A defect pair of a nitrogen monovacancy and a beryllium-for-boron substitution in c-BN (charge +1, spin 1/2, about C3v symmetry, nucleus: B with 4 N at 1.52 to 1.59 Å, 2.58 Å from the atom with the most spin, mean of 6 alike) was studied in HSE06 (remark: in a test radical the isotropic part was over 25% off the all-electron value), where its isotropic component of the boron-11 hyperfine interaction equals 1.14 MHz and its b(¹¹B) (A∥ = a + 2b) equals 0.62 MHz.